DFT results

When Pd6VNb (space group P-6m2) is calculated with r²SCAN, the transverse acoustic velocity v_T in polycrystalline form is 2.590 km s⁻¹ and the Debye temperature from elastic constants is 351.3 K.